At the RPBE//rev-vdW-DF2 level, SiH3N(CH3)2 adsorbed on Ni/Si-terminated NiSi(111) precovered with 1.9 (EtCp) per nm² (1.54 nm² cell) (remark: the same calculation in rev-vdW-DF2 missed its lab check on clean surfaces; an adsorbed state may be short-lived; it may split as it lands; the clean surface's cell may differ in width) shows a change in adsorbate binding energy from the clean surface (positive = weakened, negative = strengthened) of 0.69 eV.
At the binary-encounter-Bethe (BEB) theory on G0W0 levels//ωB97X-D3(BJ) level, gaseous W(CO)2(NH3) (name: amminedicarbonyltungsten) (remark: not checked against measurements) shows a σ_ion (total, electron impact, 50 eV) of 17.5 Å², a σ_ion (total, electron impact, 70 eV) of 18.2 Å², a σ_ion (total, electron impact, 100 eV) of 17.7 Å², a σ_ion (total, electron impact, 200 eV) of 14.1 Å², a σ_ion (total, electron impact, 500 eV) of 8.34 Å² and a σ_ion (total, electron impact, 1000 eV) of 5.08 Å².
At the r²SCAN+rVV10 level, a C atom (in CH3O; bonded to 3 H and O) of the adsorbed product of the step OH* + MeOH → OMe* + H2O on hydroxylated anatase TiO2(001), with 4.7 terminal OH per nm² (coverage 0.78 per nm²) (remark: the real surface's full reconstruction is left out; the product may have lower forms) shows a C–H bond length of 1.09 Å, a C–O bond length of 1.43 Å and a height relative to the topmost heavy atom of the surface before adsorption of 1.3 Å.
At the LAK on r²SCAN geometries level, an H atom (of a hydroxyl; nearest O at 0.979 and 1.97 Å; its O has Ga at 2.07 Å (which has 4 O), In at 2.20 Å (6 O), In at 2.26 Å (7 O)) at interstitial H (charge -1; as a hydroxyl; nearest metals Ga at 2.6 Å, Ga at 2.6 Å, In at 2.6 Å, Ga at 2.6 Å and In at 2.7 Å) in amorphous In-Ga-Zn oxide (In:Ga:Zn = 3:2:1) (remark: such values missed their lab check, which had only other elements; a learned potential made the glass; it may ionize in a larger cell; metals trap two of the electrons, and in HSE06 such forms are almost never as stable as charge +1) shows a nuclear quadrupole coupling constant C_Q of ²H of 0.253 MHz and an asymmetry ηQ of the quadrupole coupling tensor of 0.04.
According to PBEsol ΔSCF on r²SCAN+rVV10 geometries, a Cl atom (in CH3AlCl; bonded to Al, and to Cu of the surface) of reacted AlMe2Cl (split into CH3AlCl (on Cu and O) and CH3O (with O from the slab, with no bond to the surface)) on bare (111) face of Cu2O (surface concentration Γ = 0.81 nm⁻²) (remark: not checked against measurements; another termination may be more stable; the surface is metastable, as it has a lower form; other products may be lower) has a core-level Cl 2p3/2 binding-energy shift relative to Cl bonded to Al in gaseous AlMe2Cl of -0.54 eV.
At the LAK on r²SCAN geometries level, an O atom (bonded to 1 In and 2 Ga; 2.65 Å from the defect) at interstitial H (charge -1; as a hydroxyl; nearest metals Zn at 2.6 Å, Ga at 2.7 Å, In at 2.7 Å, In at 2.7 Å and Zn at 3.1 Å) in non-crystalline In–Ga–Zn oxide with [In]:[Ga]:[Zn] = 2:1:1 (remark: such values missed their lab check; a learned potential made the glass; it may ionize in a larger cell; metals trap two of the electrons, and in HSE06 such forms are almost never as stable as charge +1) shows a ¹⁷O quadrupole coupling constant (C_Q) of 5.49 MHz.
At the DD-PBE0 on HSE06 geometries level, Sn substituting for Ga neighboring C substituting for O in beta-Ga2O3 in No. 12 (charge 0, spin 1/2, on the Ga site with 6 O at a mean 2.00 Å and the O site with 3 Ga at a mean 1.87 Å, about Cs symmetry, nucleus: Ga with 6 O at 1.95 to 2.11 Å, 3.36 Å from the atom with the most spin) (remark: this charge is never the stable one) shows a ⁶⁹Ga quadrupolar coupling constant CQ of 13.3 MHz and a Voronoi spin population of the atom of 0.000 electrons.
At the r²SCAN molecular dynamics level, one impact of a neutral 50 eV Ar atom on one-layer-thick 2D MoS2 (incidence angle 75° from the surface normal, impact parameters 1.18 and 0.63 Å to two top-layer S atoms, slab at 0 K, depth measured from the topmost host atom, positive inward) (remark: one trajectory, not a mean) shows a projectile depth position (t = 122 fs) of -3.84 Å.
According to DFT (LDA), La-doped monoclinic HfO2 (P21/c) with La on 6.25% of cation sites and charge-compensating vacancies on 1.56% of O sites (epitaxially strained to the (001) plane of the polar phase at +3% biaxial strain, in its own lowest-energy orientation, single Hf30La2O63 SQS) (remark: not checked against measurements) has an energy relative to the polar o-phase (Pca2_1) film of -83.3 meV per formula unit.
According to DFT-r2SCAN, the N_2O≡Si• dangling bond with added Cl, near the Si2N2O/Si(001) interface (within non-crystalline Si2N2O, 3.5 Å from interface no. 1) (remark: one site in one model; the site was built around H, so may be tight; a lower structure may be missing; not checked against measurements) has a Cl binding energy at fixed charge state q = 0 (free-atom reference, positive = bound) of 3.67 eV, a Cl binding energy with respect to the isolated atom, Fermi energy at the valence-band edge of Si (positive if binding is favourable) of 3.67 eV, a binding energy relative to an isolated Cl atom with the Fermi level at Si midgap (positive = bound) of 3.67 eV and a binding energy relative to an isolated Cl atom with the Fermi level at the Si conduction band minimum (positive = bound) of 3.67 eV.
According to DFT-r2SCAN, a self-supporting film (orientation (111), thickness 3.08 nm) of Rh in No. 225 (14-atomic-layer slab, ordered H adsorption on the top side at a coverage of 8 × 10¹⁴ atoms/cm²) (remark: this method missed its lab check on elements' work functions; magnetic here, unlike the bulk, perhaps spuriously) has a mean work function φ (upper and lower surfaces) of 5.18 eV.
At the DD-RSH-CAM level, N substituting for Se in Zn4SeS3 in No. 215 (ordered alloy) shows a dNN(N–S) at q = +2 of 1.66 Å, a N off-site displacement, q = +2 of 1.22 Å, a dNN(N–S) at q = +1 of 1.80 Å, a N off-site displacement, q = +1 of 1.14 Å, a dNN(N–Zn) at q = 0 of 2.04 Å and a N off-site displacement, q = 0 of 0.04 Å.